DFT results

| formula | space group | method | result |
|---|---|---|---|
| TiPtSi | F-43m | HSE | calculated least direct gap 2.65 eV; calculated band gap with spin-orbit coupling 1.55 eV; calculated least direct gap with spin-orbit coupling 2.59 eV |
| Sn2AuPtSr | P4/nmm, #129 | r²SCAN | field gradient Vzz (Sr) 1.47 ×10²¹ V/m²; field gradient's asymmetry (Sr) 0.00; quadrupole coupling size (Sr) 10.8 MHz; highest NQR line (Sr) 1.81 MHz |
| AuPd3La2Sb4 | P-4m2, #115 | r²SCAN | calculated band gap with spin-orbit coupling 0.00 eV |
| C12H8Cl2MnN4 | P21/c | r2SCAN+rVV10 | energy of formation -0.10 eV per atom |
| Mg9La2Sr | R-3m, #166 | r²SCAN | plasma frequency 3.04 eV; rms Fermi velocity 3.52 ×10⁵ m/s; resistivity times mean free path 20.2 ×10⁻¹⁶ Ω m²; lowest plasma frequency 2.98 eV; highest plasma frequency 3.07 eV; resistivity times mean free path along best axis 19.8 ×10⁻¹⁶ Ω m² |
| Mg2PbCl6 | P-31m, #162 | HSE | calculated least direct gap 5.31 eV; calculated band gap with spin-orbit coupling 4.24 eV; calculated least direct gap with spin-orbit coupling 4.24 eV |
| Ga4PtIr3La2 | P-4m2, #115 | r²SCAN | resistivity times mean free path along worst axis 26.8 ×10⁻¹⁶ Ω m² |
| Ti4AlC2Bi | P-6m2, #187 | r²SCAN | electrons per atom (filled shells, Bi 6s) 1.7; band centre from the Fermi level (filled shells, Bi 6s) -12.12 eV; electrons per atom (filled shells, Bi 6p) 3.5 |